Q: What does HSE06 give for Ba₂VSe₄ (space group P2₁/m)?
A: The calculated energy gap is 1.33 eV.

Task: estimate the r2SCAN result for Ta₃W₃Mo₂ (space group Immm).
Answer: bulk modulus B_0 264 GPa

Task: estimate the r2SCAN result for Sr₂LaSi₆ (space group P6/mmm).
Answer: perceptual lightness L* 80, CIE 1976 a* coordinate 4, CIE 1976 b* coordinate 20 and C*_ab 20

Q: What does r2SCAN give for SrCdGe (space group Pnma)?
A: The Sr 4d contribution to N(E_F) in states per eV per Sr atom is 0.096, the Cd 4d contribution to N(E_F) in states per eV per Cd atom is 0.003, the Ge 4s contribution to N(E_F) in states per eV per Ge atom is 0.009 and the Ge 4p contribution to N(E_F) in states per eV per Ge atom is 0.098.